Computed values

According to r2SCAN, a neutral O vacancy (3-fold site) in PtAgBi2O6 in R3 (30-atom cell, from the pure elements) (remark: doubtful: it includes the strain energy of another functional's geometry) has a defect formation enthalpy ΔHf of 1.64 eV.
At the r2SCAN level, a neutral Ag vacancy (site 1 of 3) in Sc6IrAg5 in C2/m (36-atom cell, from the pure elements) shows a defect formation enthalpy ΔHf of 1.01 eV.
According to SevenNet-l3i5 (machine-learned potential), a neutral Ir-on-Rh antisite (next to 2 Ir and 10 Rh) in IrRh8 in I4/mmm (27-atom cell, Ir-rich) has a defect formation enthalpy ΔHf of -0.07 eV.
According to HSE06, V_La⁰ (next to 4 As, 4 Ge and 8 Pd) in La2Pd4Ge3As in P4mm, no. 99 (30-atom cell, chemical potentials of the pure elements) (remark: doubtful: it includes the strain energy of another functional's geometry) has a defect formation enthalpy ΔHf of 5.04 eV.
According to PBEsol, V_O⁰ (4-fold site) in RbScS2O8 in P-3, no. 147 (36-atom cell, chemical potentials of the pure elements) has a defect formation enthalpy ΔHf of 2.52 eV.
At the PBEsol level, Hf_i⁰ in Hf4GaAsN2 in P-6m2, no. 187 (32-atom cell, chemical potentials of the pure elements) shows a defect formation enthalpy ΔHf of 1.87 eV.
According to optB88-vdW, Pt_Ti⁰ (site 1 of 4) in Ti4Pt4GeSi3 in R3m, no. 160 (36-atom cell, chemical potentials of the pure elements) (remark: doubtful: it includes the strain energy of another functional's geometry) has a defect formation enthalpy ΔHf of 4.03 eV.
At the r2SCAN level, V_P⁰ (5-fold site) in Y2Ni4CuP3 in P-4m2, no. 115 (40-atom cell, chemical potentials of the pure elements) shows a defect formation enthalpy ΔHf of 2.84 eV.
According to r2SCAN+SOC, V_Cu⁰ (5-fold site) in La2Cu2P3 in P-1, no. 2 (28-atom cell, chemical potentials of the pure elements) (remark: doubtful: it includes the strain energy of another functional's geometry) has a defect formation enthalpy ΔHf of 1.23 eV.
At the r2SCAN level, V_S⁰ (next to 1 Al, 1 Ga and 1 In) in InGa2AlS6 in C2/c, no. 15 (40-atom cell, chemical potentials of the pure elements) shows a defect formation enthalpy ΔHf of 2.31 eV.
According to vdW-DF-C09, Ti_i⁰ in TiPt4Se5Te5 in P3m1, no. 156 (45-atom cell, chemical potentials of the pure elements) (remark: doubtful: it includes the strain energy of another functional's geometry) has a defect formation enthalpy ΔHf of -1.61 eV.
At the PET-OMAD-S+D3(BJ) (machine-learned potential) level, Te_S⁰ (site 2 of 2) in In6TeS2Se3 in Cm, no. 8 (36-atom cell, chemical potentials of the pure elements) shows a defect formation enthalpy ΔHf of 0.87 eV.
According to HSE06, O_i⁰ in HfSnO4 in Cmmm, no. 65 (48-atom cell, chemical potentials of the pure elements) (remark: doubtful: it includes the strain energy of another functional's geometry) has a defect formation enthalpy ΔHf of 2.01 eV.
According to r2SCAN+SOC, V_Ga⁰ in Hf4ZnGaN2 in P-6m2, no. 187 (32-atom cell, chemical potentials of the pure elements) (remark: doubtful: it includes the strain energy of another functional's geometry) has a defect formation enthalpy ΔHf of 3.13 eV.
According to HSE06+D3(BJ), Mo_W⁰ in WMoAs2Br2 in P3m1, no. 156 (24-atom cell, chemical potentials of the pure elements) (remark: doubtful: it includes the strain energy of another functional's geometry) has a defect formation enthalpy ΔHf of -0.64 eV.
According to PET-OMat-S (machine-learned potential), V_Zn⁰ (next to 4 Se) in Cd2Zn2SSe3 in Amm2, no. 38 (32-atom cell, chemical potentials of the pure elements) has a defect formation enthalpy ΔHf of 3.11 eV.
According to vdW-DF-cx, V_Y⁰ in YAuBi2 in P4/mmm, no. 123 (32-atom cell, chemical potentials of the pure elements) (remark: doubtful: it includes the strain energy of another functional's geometry) has a defect formation enthalpy ΔHf of 2.35 eV.
According to MACE-MPA-0 (machine-learned potential), V_Si⁰ (6-fold site) in Pt2PdSi4 in R-3m, no. 166 (28-atom cell, chemical potentials of the pure elements) has a defect formation enthalpy ΔHf of 0.85 eV.
According to PET-OMAD-S (machine-learned potential), a neutral Pb vacancy (site 4 of 4) in Pb4Sn2Se3Te3 in P1 (24-atom cell, from the pure elements) has a defect formation enthalpy ΔHf of 1.22 eV.
At the MACE-MPA-0 (machine-learned potential) level, a neutral O vacancy (site 2 of 3) in Sr3OsO6 in P-1 (30-atom cell, from the pure elements) (remark: doubtful) shows a defect formation enthalpy ΔHf of 3.53 eV.
According to r2SCAN+D3(BJ)-ATM, a neutral In interstitial in In4GaAl2As7 in R3m (42-atom cell, from the pure elements) (remark: doubtful) has a defect formation enthalpy ΔHf of 2.64 eV.
At the PET-OMAD-S (machine-learned potential) level, a neutral P-on-As antisite in Ga3PAsSb in P-4m2 (24-atom cell, from the pure elements) shows a defect formation enthalpy ΔHf of -0.10 eV.
According to PET-OMAD-S (machine-learned potential), V_S⁰ in HfSnS2 in R-3m, no. 166 (36-atom cell, chemical potentials of the pure elements) has a defect formation enthalpy ΔHf of 3.81 eV.
According to PBEsol, Ca_Pd⁰ (site 2 of 4) in Ca2MnPd9 in P4/mmm, no. 123 (24-atom cell, chemical potentials of the pure elements) has a defect formation enthalpy ΔHf of -0.31 eV.
At the LDA level, V_Cl⁰ (site 1 of 3) in ordered RuCl2.5I0.5 in Amm2, no. 38 (32-atom cell, chemical potentials of the pure elements) (remark: doubtful: it includes the strain energy of another functional's geometry) shows a defect formation enthalpy ΔHf of 3.27 eV.
At the PBEsol level, Al_Hf⁰ in HfCoAl5 in P4/mmm, no. 123 (28-atom cell, chemical potentials of the pure elements) shows a defect formation enthalpy ΔHf of 2.20 eV.
According to rVV10, Te_Cu⁰ in Cu2TeBr6 in R-3, no. 148 (36-atom cell, chemical potentials of the pure elements) has a defect formation enthalpy ΔHf of 1.90 eV.
According to r2SCAN-L, Y_Pt⁰ in YRhPt2 in P4/mmm, no. 123 (32-atom cell, chemical potentials of the pure elements) (remark: doubtful: it includes the strain energy of another functional's geometry) has a defect formation enthalpy ΔHf of 0.25 eV.
According to LDA, a neutral Mg vacancy in MgY2GeO6 in R-3 (40-atom cell, from the pure elements) (remark: doubtful: it includes the strain energy of another functional's geometry) has a defect formation enthalpy ΔHf of 8.99 eV.
At the GAM level, a neutral Ti vacancy in Ba3Ti2O6 in I4/mmm (44-atom cell, from the pure elements) (remark: doubtful: it includes the strain energy of another functional's geometry) shows a defect formation enthalpy ΔHf of 0.77 eV.
At the r2SCAN level, F_i⁰ in AcIrCoO6 in P312, no. 149 (27-atom cell, chemical potentials of the pure elements) (remark: doubtful: it includes the strain energy of another functional's geometry) shows a defect formation enthalpy ΔHf of -0.97 eV.
According to r2SCAN+D3(BJ)-ATM, Y_i⁰ in Y3Sc3In2N8 in Pm, no. 6 (32-atom cell, chemical potentials of the pure elements) has a defect formation enthalpy ΔHf of 8.53 eV.